Computed values

r2SCAN+U predicts that Ra2FeO3I (P4/nmm) has a density of 7.23 g/cm³ and an energy above competing phases of 49 meV/atom.
r²SCAN gives KBO2 (R-3c, No. 167) a density of 2.40 g/cm³, an energy above competing phases of -49 meV/atom and a cohesive energy of 5.65 eV/atom. In the lab, it shows a density of 2.3 g/cm³ (298 K).